Task: estimate the r2SCAN+rVV10 on rescaled PBEsol geometries result for the open step along [11-2] on the (111) surface of CoSi2 (CaF2-type, no reconstruction, vicinal (153) with 5.6 Å wide terraces ending in a complete Si-Co-Si trilayer, step one trilayer high, lowest-energy edge (PBEsol, mid-range μ), minimum edge CN = 5 on Si, +1 Si per period vs. bulk plus terraces) (remark: this method missed its lab check).
Answer: step energy per repeat unit at the midpoint of the pure-element chemical potential limits 1442 meV, step energy per unit length at chemical potentials midway between the pure-element limits 221.9 meV/Å, E_step per period (Co-rich, μ_Co = μ of pure Co) 1767 meV and E_step per period (Si-rich, μ_Si = μ of pure Si) 1118 meV

Q: What does r2SCAN give for an In atom (bonded to 6 O at 2.05 to 2.41 Å) in reduced-density amorphous InGaZnO4 (ρ = 5.24 g cm⁻³) (quenched structure 3, no defects) (remark: such values missed their lab check, which had only other elements; a learned potential made the glass)?
A: The C_Q(¹¹⁵In) is 239 MHz and the EFG asymmetry parameter η is 0.13.

Q: What does PBE0-D3(BJ) give for the gas-phase reaction W(CO)5(NH3) → W(CO)5 + NH3?
A: The d_reactant(W-N), leaving ligand is 2.329 angstrom, the sum of Wiberg-Mayer bond orders to the leaving ligand is 0.32, the reciprocal of the compliance constant of the bond that breaks is 117 N/m, the q_Bader(leaving ligand) in the reactant is 0.11 e and the vertical bond dissociation energy, electronic energy only is 152 kJ/mol.

Q: What does DD-RSH-CAM give for W_La in A-type La2O3?
A: The emission linewidth at 300 K for hole capture by the +2 charge state is 0.76 eV.

Q: What does ωB97X-D3(BJ) give for gaseous Bi(SH)3⁺ (doublet, cation of: tris(sulfanyl)bismuth)?
A: The zero-point vibrational energy (ZPVE) is 0.787 eV, the minimum harmonic frequency ω_min is 86 1/cm and the highest harmonic vibrational frequency is 2736 1/cm.

Task: estimate the ωB97M-V without VV10//ωB97X-D3(BJ) result for gaseous WCl5 (name: tungsten pentachloride) (remark: not checked against measurements).
Answer: static isotropic electronic polarizability α_iso 18.8 Å3

Task: estimate the r2SCAN + harmonic transition-state theory result for Cl migration by the interstitial mechanism in NiSi [Pnma] (at rest Cl takes a site of Si and pushes that atom out, in the fastest direction, along [010], under 1 bar of Cl2, as if the solution stayed dilute and no compound formed) (remark: not checked against measurements; the small cell strains the interstitial, raising its energy; the small cell strains the saddle, raising its energy; one saddle of the network is mostly a move of host atoms, with an assumed prefactor; an unconverged hop may be higher; a lower path may have been missed; reaching this path from the most stable site may cost more).
Answer: log10 P (permeability in atoms/m/s, T = 100 °C) -67.8, log10 P (permeability in atoms/m/s, T = 400 °C) -29.6 and log10 P (permeability in atoms/m/s, T = 800 °C) -11.9

Task: estimate the LAK + Boltzmann transport with a constant relaxation time result for cubic Laves phase LaOs2 (r2SCAN-relaxed structure) (remark: the same calculation in r2SCAN missed its lab check on Hall coefficients for a constant mean free path).
Answer: weak-field ordinary Hall coefficient at 295 K 1.40 ×10⁻¹⁰ m³/C

Q: What does transition-state theory on ωB97M-V//r2SCAN+rVV10 give for tricarbonyl(trimethylenemethane)ruthenium adsorbed on a full inhibitor layer of butylphosphonic acid (bound by BuPO3H2 + OH* → PC4H10O3* + H2O; 5.4 per nm²), less one molecule per cell, on amorphous Al2O3 with 7.2×10¹⁴ OH/cm² (in-plane cell area 1.11 nm², pressure of the gas 10 Pa) (remark: not checked against measurements; one patch of a glass that a learned potential made; the reference layer relaxed to a lower form; the slab has a lower form; with estimated vibrations)?
A: The log10 of the equilibrium fractional coverage of the molecular (non-dissociated) precursor state at 250 °C, ignoring its reactions is -8.2.

Q: What does ωB97M(2)//PBE0-D3(BJ) give for the gas-phase reaction Ti(vinyl)(NMe2)3 → TiH(NMe2)3 + C2H2 (remark: not checked against measurements)?
A: The single-step enthalpy barrier at 298 K is 198.0 kJ/mol.

Task: estimate the r2SCAN+rVV10 result for the reaction Br* + H* → HBr(g) (recombinative desorption) at two neighbouring top atoms (Ge-Br and Ge-H) on hydrogen-passivated silicon (111) surface outside the reaction site (1.15 nm² slab cell).
Answer: d(Br–H) at the TS (bond formed) 1.53 angstrom, TS bond length of the Ge–H bond that is cleaved 2.06 angstrom, TS bond length of the Ge–Br bond that is cleaved 3.57 angstrom and lower bound on the magnitude of the imaginary frequency at the transition state 108 1/cm

Q: What does HSE06 + Boltzmann transport with a constant mean free path give for Pd5TlP [P4/mmm, no. 123] (r2SCAN-relaxed structure) (remark: not checked against measurements)?
A: The transverse ordinary magnetoresistance Δρ/ρ_0 (three-axis mean, B × mean free path = 100 T·nm) is 1.0 %, the transverse ordinary magnetoresistance Δρ/ρ_0 (three-axis mean, B × mean free path = 1000 T·nm) is 37 %, the orbital contribution to the longitudinal magnetoresistance at Bλ = 100 T nm, averaged over x, y and z is 0.27 % and the orbital contribution to the longitudinal magnetoresistance at Bλ = 1000 T nm, averaged over x, y and z is 9.4 %.

Task: estimate the RPBE result for TiSi2 [Fddd, no. 70] (C54, b < a < c, uniaxial strain ⊥ (001), transverse lattice vectors fixed).
Answer: σ_true at 1.2% tensile strain 4.48 GPa, σ_true at 3% tensile strain 10.2 GPa, σ_true at 6% tensile strain 17.3 GPa and σ_true at 9% tensile strain 22.3 GPa

Q: What does HISS give for an O vacancy near the interface of a SiO2 layer on the polar faces of GaN (interface 1 between GaN (Ga face, (0001)) and amorphous SiO2, 1.2 Å into the SiO2, mixed site with 1 Ga and 1 Si neighbours) (remark: one site in one model; a metastable level in HSE06; the same calculation in HSE06 missed its lab check)?
A: The thermodynamic charge transition level ε(+2/+1) referenced to the GaN valence band maximum is 3.07 eV and the thermodynamic charge transition level ε(+1/0) referenced to the GaN valence band maximum is 2.73 eV.

Task: estimate the LAK result for ZrCuSi2 [P4/nmm] (r2SCAN structure).
Answer: Fermi velocity averaged over the Fermi surface 5.96 ×10⁵ m/s

Task: estimate the rev-vdW-DF2 result for the reaction HCHO* → HCO* + H* on Si-terminated tetragonal MoSi2(112).
Answer: C–H distance in the transition state, breaking bond 1.75 angstrom, magnitude of the imaginary frequency at the transition state in the rigid-slab approximation 719 1/cm, net adsorbate charge at the transition state from Bader analysis -1.73 e and ZPE correction to the forward barrier -0.18 eV